First-principles data

| crystal | symmetry | case | method | ionization potential [eV] |
|---|---|---|---|---|
| C14H14Cl2N4Zn | P21 | (10-1) surface, ending in H over H, from the bulk band edges | HSE06 | 6.75 |